1. amorphous Ta2O5 sandwiched between TiN(001) electrodes with 5.2 additional O atoms/nm², model's 17 Ta atoms bonded to five O in the amorphous Ta2O5 in a stack: PBEsol on r2SCAN geometries (remark: atoms' shifts narrowly missed their lab check; one small model of the interface; the shift's zero is unsure by a few tenths of an eV) mean initial-state Ta 4f binding-energy shift (relative to the mean line 3 to 5.5 Å from the metal in the amorphous Ta2O5) -0.12 eV, lowest initial-state Ta 4f binding-energy shift (relative to the mean line 3 to 5.5 Å from the metal in the amorphous Ta2O5) -0.54 eV, highest initial-state Ta 4f binding-energy shift (relative to the mean line 3 to 5.5 Å from the metal in the amorphous Ta2O5) 0.21 eV
2. TaN(001)/m-HfO2(001)/TaN(001) MIM structure, model's 20 Ta atoms bonded to six N in the electrode in a stack: PBEsol on r2SCAN geometries (remark: atoms' shifts narrowly missed their lab check; one small model of the interface; the stack has a lower, rebuilt form) mean initial-state Ta 4f binding-energy shift (relative to the mean line inside the electrode) -0.05 eV, lowest initial-state Ta 4f binding-energy shift (relative to the mean line inside the electrode) -0.48 eV, highest initial-state Ta 4f binding-energy shift (relative to the mean line inside the electrode) 0.37 eV
3. amorphous SiO2 sandwiched between TaN(001) electrodes with 4.0 additional O atoms/nm², model's 29 Ta atoms bonded to six N in the electrode in a stack: PBEsol on r2SCAN geometries (remark: atoms' shifts narrowly missed their lab check; one small model of the interface) mean initial-state Ta 4f binding-energy shift (relative to the mean line inside the electrode) -0.09 eV, lowest initial-state Ta 4f binding-energy shift (relative to the mean line inside the electrode) -0.31 eV, highest initial-state Ta 4f binding-energy shift (relative to the mean line inside the electrode) 0.28 eV
4. amorphous Al2O3 sandwiched between TaN(001) electrodes with 4.8 additional O atoms/nm², model's 24 Ta atoms bonded to five N and one O in the electrode in a stack: PBEsol on r2SCAN geometries (remark: atoms' shifts narrowly missed their lab check; one small model of the interface; the stack has a lower, rebuilt form) mean initial-state Ta 4f binding-energy shift (relative to the mean line inside the electrode) 0.31 eV, lowest initial-state Ta 4f binding-energy shift (relative to the mean line inside the electrode) -0.08 eV, highest initial-state Ta 4f binding-energy shift (relative to the mean line inside the electrode) 0.70 eV